compound	space group	case	theory	remark	result
V3Cr2Al2	R-3m	neutral Cr vacancy, 28-atom cell	GAM	doubtful	mean density of states in a window of roughly ±0.4 eV centred on E_F 0.888 states/eV per atom; spin polarisation of the electronic states near the Fermi level 10.62 %; total magnetic moment per cell 2.661 μ_B; maximum site-projected spin moment 1.909 μ_B
V6SnGe	Pm-3, No. 200	-	WC	-	mean density of states in a window of roughly ±0.4 eV centred on E_F 1.344 states/eV per atom
Rh4Ni	I4/m, No. 87	neutral Ni on the Rh site (Ni_{Rh}), 30-atom simulation cell	BEEF-vdW	-	mean density of states in a window of roughly ±0.4 eV centred on E_F 1.613 states/eV per atom
perovskite LaNiO3	R-3c, No. 167	-	PBEsol+SOC	-	mean density of states in a window of roughly ±0.4 eV centred on E_F 0.442 states/eV per atom
Fe6Pt2PdNi	P4mm, No. 99	substitutional Ru impurity at the Fe site (Ru_{Fe}) (site 1 of 6), Ru doping level: 16.7%	r²SCAN	-	mean density of states in a window of roughly ±0.4 eV centred on E_F 0.763 states/eV per atom; spin polarisation of the electronic states near the Fermi level -36.07 %; total magnetic moment per cell 17.21 μ_B; maximum site-projected spin moment 3.302 μ_B
Fe3N2	Pnma, No. 62	-	AM05	-	mean density of states in a window of roughly ±0.4 eV centred on E_F 0.846 states/eV per atom; spin polarisation of the electronic states near the Fermi level -25.50 %; maximum site-projected spin moment 2.588 μ_B
PdNF	P-1	-	optPBE-vdW	-	mean density of states in a window of roughly ±0.4 eV centred on E_F 0.299 states/eV per atom
La2Ni2GeSi	P-6m2	neutral Ni vacancy (next to 3 Ge), 24-atom cell	r²SCAN	-	mean density of states in a window of roughly ±0.4 eV centred on E_F 0.829 states/eV per atom
full-Heusler MnCo2Sn	-	substitutional Bi impurity at the Sn site (Bi_{Sn}), substitution level 1/8	BEEF-vdW	-	mean density of states in a window of roughly ±0.4 eV centred on E_F 0.415 states/eV per atom; spin polarisation of the electronic states near the Fermi level 46.44 %; maximum site-projected spin moment 3.256 μ_B
ZrCo2Zn	Fm-3m, No. 225	-	r²SCAN	-	mean density of states in a window of roughly ±0.4 eV centred on E_F 0.395 states/eV per atom
NiB	Cmcm	Ge substituting for Ni, 1 in 12	r²SCAN	-	mean density of states in a window of roughly ±0.4 eV centred on E_F 0.400 states/eV per atom
HfZrCS	R3m, No. 160	neutral Zr on the Hf site (Zr_{Hf}), 28-atom simulation cell	MS-B86bl	doubtful	mean density of states in a window of roughly ±0.4 eV centred on E_F 0.169 states/eV per atom
Sc5In4Ga	P4/mmm, No. 123	neutral Sc on the Ga site (Sc_{Ga}), 40-atom simulation cell	BEEF-vdW	-	mean density of states in a window of roughly ±0.4 eV centred on E_F 0.938 states/eV per atom
MgAu5Al	P4/mmm, No. 123	-	r²SCAN	-	mean density of states in a window of roughly ±0.4 eV centred on E_F 0.270 states/eV per atom
Ba3Ag2	R-3	-	r²SCAN	-	mean density of states in a window of roughly ±0.4 eV centred on E_F 0.991 states/eV per atom
CaMo2O4	Cmcm, No. 63	-	HSE06	-	mean density of states in a window of roughly ±0.4 eV centred on E_F 0.179 states/eV per atom
HfZr4NbN6	P3m1, No. 156	-	r²SCAN	-	mean density of states in a window of roughly ±0.4 eV centred on E_F 0.332 states/eV per atom
Ba2Ag4SbAs3	P-4m2, No. 115	neutral As vacancy (V_{As}) (4-fold site), 30-atom simulation cell	HSE12s	doubtful: the average over energy may be far from the value at the Fermi level itself, and can even change the other way	mean density of states in a window of roughly ±0.4 eV centred on E_F 0.237 states/eV per atom
Zr3PdCu2Al3	P31m, No. 157	neutral Zr on the Al site (Zr_{Al}), 27-atom simulation cell	HSE06	-	mean density of states in a window of roughly ±0.4 eV centred on E_F 0.402 states/eV per atom
HfV6P4	P-6m2	-	PBEsol	-	mean density of states in a window of roughly ±0.4 eV centred on E_F 0.847 states/eV per atom
Y10In3Te3	P-62m	-	BEEF-vdW	-	mean density of states in a window of roughly ±0.4 eV centred on E_F 0.832 states/eV per atom
InGa3Sb4	Pm-3m, No. 221	-	PBEsol	-	mean density of states in a window of roughly ±0.4 eV centred on E_F 0.541 states/eV per atom
TaNb2VN4	P-6m2, No. 187	substitutional W impurity at the vanadium site (W_{V}), substitution level 1/4	WC	-	mean density of states in a window of roughly ±0.4 eV centred on E_F 0.126 states/eV per atom
Zr2PtPdCu2In2	P-4m2	neutral In vacancy, 32-atom cell	PBEsol	-	mean density of states in a window of roughly ±0.4 eV centred on E_F 0.525 states/eV per atom